- wurtzite GaN with In on 50% of the cation sites, stress-free, one quasi-random Ga24In24N48 cell: r2SCAN+rVV10 mean Z*⊥(Ga), perpendicular to c 2.72 e, Z*33(Ga), mean, with axis 3 along c 2.85 e, mean Z*⊥(In), perpendicular to c 2.81 e, Z*33(In), mean, with axis 3 along c 2.98 e, mean Z*⊥(N), perpendicular to c -2.77 e, Z*33(N), mean, with axis 3 along c -2.91 e
- wurtzite GaN with Zn on 8.33% of the cation sites and Si on 8.33% of the cation sites, (0001) film at -2% biaxial strain, one quasi-random Ga40Zn4Si4N48 cell: r2SCAN+rVV10 mean Z*⊥(Ga), perpendicular to c 2.62 e, Z*33(Ga), mean, with axis 3 along c 2.78 e, mean Z*⊥(Zn), perpendicular to c 1.81 e, Z*33(Zn), mean, with axis 3 along c 2.01 e, mean Z*⊥(Si), perpendicular to c 3.15 e, Z*33(Si), mean, with axis 3 along c 3.31 e
- polar orthorhombic (Pca21) Hf0.5Zr0.5O2 with Ga on 18.8% of the cation sites and compensating vacancies on 4.69% of the O sites, stress-free, one quasi-random Hf13Zr13Ga6O61 cell: r2SCAN+rVV10 average Born effective charge of Ga 3.39 e, average Born effective charge of Hf 5.11 e, average Born effective charge of Zr 5.24 e, average Born effective charge of O -2.54 e
- w-GaN:Sc with Sc at 41.7% of cation sites, (0001) growth plane, +2% biaxial strain, disorder represented by a single quasi-random Ga28Sc20N48 supercell: r2SCAN+rVV10 mean Z*⊥(Ga), perpendicular to c 2.77 e, Z*33(Ga), mean, with axis 3 along c 2.87 e, mean Z*⊥(Sc), perpendicular to c 3.03 e, Z*33(Sc), mean, with axis 3 along c 3.39 e, mean Z*⊥(N), perpendicular to c -2.88 e, Z*33(N), mean, with axis 3 along c -3.08 e